Simulation summary

formula; space group; system; functional; result
Al3 Co1 Si2 Y3; P-62m, hexagonal; under +3% shear between [0001] and [1-100]; DFT-HSE06; "electronic density of states near the Fermi level (within about 0.2 eV) 0.188 states/eV per atom; total energy per atom referenced to zero strain 5.709 meV per atom; shear component of the stress tensor 3.267 GPa"
La2Zn2Cu; C2/m; -; DFT-PBEsol; electronic density of states near the Fermi level (within about 0.2 eV) 0.801 states/eV per atom
Ni7Cu2; P-31m; at 4 GPa; DFT-PBEsol; "electronic density of states near the Fermi level (within about 0.2 eV) 1.463 states/eV per atom; spin polarisation near the Fermi level -73.58 %; largest single-site spin moment (m_max) 0.553 μ_B"
Al3 Co4; I4/mmm, tetragonal; -; HLE17; "electronic density of states near the Fermi level (within about 0.2 eV) 0.618 states/eV per atom; spin polarisation near the Fermi level -45.74 %; largest single-site spin moment (m_max) 1.367 μ_B"